Mg3Ir2Ag (space group P4/mmm), (110) surface, 4.5 Å film | DFT-HSE06 (remark: doubtful: it includes the strain energy of another functional's geometry) | surface energy per unit area: 1.46 J/m^2
WCuSr2O6(100) (space group I4/m), 5.4 Å thick film | DFT-PBEsol | surface energy per unit area: 0.80 J/m^2
PdCoO3 (space group R-3), neutral Co self-interstitial, 40-atom simulation cell | SCAN | density of states within about 0.4 eV of the Fermi energy: 0.662 states/eV per atom
TaTi2NaO6 (space group R-3) | DFT-r2SCAN | density of states within about 0.4 eV of the Fermi energy: 0.487 states/eV per atom
AgInSn (space group F-43m) | PET-MAD-S 1.6 (machine-learned potential) | longitudinal wave velocity of the polycrystalline aggregate: 3.136 km/s | polycrystalline shear wave velocity: 1.208 km/s | θD^el: 140.2 K
NbPo2H (space group R3m), sheet, layer count 1 | r2SCAN+rVV10+SOC | E_vac − E_CBM: 3.42 eV
NaH4O2I (space group P-1), Se-on-I substitution, 1 out of 6 | DFT-HSE06 | energy of substitution: 2.24 eV
MgBa2F6(100) (space group I4/mmm), 6.0 Å thick film | HSE12s+SOC | ionisation energy: 9.63 eV
Zn3ZrY2 (space group P-3m1) | DFT-HSE06 (remark: doubtful: it includes the strain energy of another functional's geometry) | ΔEf: -0.30 eV atom⁻¹
AuLaS2 (space group Pc), As-on-S substitution (next to 2 Au), 1 out of 16 | DFT-HSE06 (remark: doubtful: the result may have an error that comes from the set-up or the analysis) | maximum spin magnetic moment on a single atom: 0.344 μ_B
HfPt2O6 (space group P-31m), (11-20) surface, 10.4 Å film | HISS | theoretical energy band gap: 2.45 eV
Ga5Co2La (space group Immm) | DFT-PBEsol | ΔEf: -0.49 eV atom⁻¹